fluorine-terminated m-HfO2(001) with a bridging F density of 7.6 nm⁻², F atom (bonded to Hf of the surface) of reacted SiF4 (split into F3Si (on Hf and O) and F (on Hf)), surface coverage 0.95 nm⁻²
functional: HSE06 ΔSCF on r2SCAN+rVV10 geometries
remark: its lab check passed, but had no case like this; one of several forms of this termination; the surface is metastable, as it has a lower form; other products may be lower
F 1s binding energy (referenced to the vacuum level of the adsorbate-free surface, calibrated to one measured line): 689.85 eV